At the r2SCAN level, Ga4Ta2Zr [I4/mmm] shows a resistivity × MFP, worst axis of 43.9 ×10⁻¹⁶ Ω m². At the r2SCAN level, SnPdPr [P-62m] shows an elastic constant C11 of 146 GPa, an elastic constant C12 of 56.0 GPa, an elastic constant C13 of 72.9 GPa, an elastic constant C33 of 140 GPa and an elastic constant C44 of 50.5 GPa. According to r2SCAN, Cu3PtY4 [Pmm2] has an unscreened intraband plasma energy of 3.71 eV, a lowest of the three principal unscreened plasma energies of 2.70 eV, a ħω of the lowest plasmon of 12.37 eV, a localized surface plasmon resonance quality factor −ε_1/ε_2 at 633 nm of 0.80, an opaque-surface solar absorptance α_sol of 38 % and a daylight transmittance of a 10 nm film of 41 %. At the r2SCAN level, Mn4NbTa3 [Pmmm] shows a DOS(E_F) (with SOC) of 0.23 per eV per atom and a cohesion energy calculated with SO coupling of 5.33 eV/atom. At the r2SCAN level, Ba2Au3Ga [Pmm2] shows an average Bader volume of Ba of 26.8 Å3, an average Bader volume of Au of 30.7 Å3 and an average Bader volume of Ga of 23.4 Å3. According to r2SCAN, IrCd2K2O6 [C2/m] has a formation energy from the elements of -1.24 eV/atom. According to r2SCAN, AuPO4 [C2/c] has an elastic constant C44 of 18.1 GPa, an elastic constant C55 of 55.9 GPa, an elastic constant C66 of 28.2 GPa, an elastic constant C15 of -29.4 GPa, an elastic constant C25 of 10.8 GPa and an elastic constant C35 of -28.4 GPa. At the r2SCAN level, Au3Cu4Mn [Pmma] shows a closest Cu–Au contact distance of 2.63 Å and a closest Mn–Cu contact distance of 2.67 Å. At the r2SCAN level, AuTi4SiC2 [P-6m2] shows a principal component of the electric field gradient at the silicon site of -8.35 ×10²¹ V/m², a Si quadrupolar asymmetry parameter η_Q of 0.00, a principal component of the electric field gradient at the carbon site of 0.14 ×10²¹ V/m² and a C quadrupolar asymmetry parameter η_Q of 0.00. At the r2SCAN shifted to the HSE06 gap level, Cs4CaCd3F12 [Im-3m] shows a long-wavelength refractive index of 1.55, an electronic part of the relative permittivity (ε_el) of 2.41, a real refractive index (589 nm) of 1.56, an Abbe value of 76, a direct-transition absorption onset at α = 1 × 10⁴ cm⁻¹ of 7.21 eV and a computed absorption onset relative to the band gap of 1.21 eV. At the r2SCAN level, YTiAl4 [F-43m] shows a DOS at the Fermi level of 0.34 per eV per atom. At the r2SCAN level, Au2Ag3Sr2 [C2/m] shows a N_4d(E_F) of Sr in states/(eV·Sr atom) of 0.42, a N_4d(E_F) of Ag in states/(eV·Ag atom) of 0.031 and a N_5d(E_F) of Au in states/(eV·Au atom) of 0.042. According to r2SCAN, In4LaSr [F-43m] has a N_4d(E_F) of Sr in states/(eV·Sr atom) of 0.54, a N_5d(E_F) of La in states/(eV·La atom) of 1.10, a N_4f(E_F) of La in states/(eV·La atom) of 0.10, a N_5s(E_F) of In in states/(eV·In atom) of 0.049 and a N_5p(E_F) of In in states/(eV·In atom) of 0.36. At the r2SCAN level, Pd2Mg3Sr4 [C2/m] shows a DOS at the Fermi level of 0.65 per eV per atom. According to r2SCAN, Rh2LaSb2 [P4/nmm] has a resistivity × MFP, worst axis of 38.3 ×10⁻¹⁶ Ω m². According to r2SCAN, Sc8C3NSe3 [R-3m] has a N_3d(E_F) of Sc in states/(eV·Sc atom) of 0.53, a N_2p(E_F) of C in states/(eV·C atom) of 0.052, a N_2p(E_F) of N in states/(eV·N atom) of 0.027 and a N_4p(E_F) of Se in states/(eV·Se atom) of 0.057. According to r2SCAN, Mn8TaTi3 [P3m1] has a formation energy from the elements of -0.12 eV/atom. At the r2SCAN+U level, CrMgGd2O6 [P-1] shows a Bader partial charge averaged over Gd sites of 2.15 e, a Bader partial charge averaged over Mg sites of 1.75 e, a Bader partial charge averaged over Cr sites of 2.08 e and a Bader partial charge averaged over O sites of -1.36 e. According to r2SCAN, PuSrCs2O6 [Fm-3m] has a computed SOC-corrected minimum direct gap of 0.31 eV. According to r2SCAN+rVV10, AgTl2Br3Cl [Amm2] has a Br 4p-band center vs. VBM (occupied states) of -2.11 eV, a Cl 3p orbital occupancy per atom of 5.4 and a Cl 3p-band center vs. VBM (occupied states) of -2.63 eV. According to r2SCAN, Zr10Ga3Bi3 [P-62m] has a Zr 4d orbital occupancy per atom of 3.1, an E_F-referenced center of mass of the occupied Zr 4d partial DOS of -1.71 eV, a Ga 4s orbital occupancy per atom of 1.2, an E_F-referenced center of mass of the occupied Ga 4s partial DOS of -6.50 eV, a Ga 4p orbital occupancy per atom of 2.5 and an E_F-referenced center of mass of the occupied Ga 4p partial DOS of -2.04 eV. According to r2SCAN+U, CaCr3O13P3 [P21/m] has an absolute difference between majority- and minority-spin VBM energies of 0.57 eV and a spin splitting between the conduction band edges of 0.00 eV. At the r2SCAN level, PuPdPt2 [P4/mmm] shows a Pt 5d orbital occupancy per atom of 8.9 and an E_F-referenced center of mass of the occupied Pt 5d partial DOS of -3.33 eV. At the r2SCAN level, Co2Sr2CP2 [C2/m] shows an elastic constant C46 of 8.3 GPa.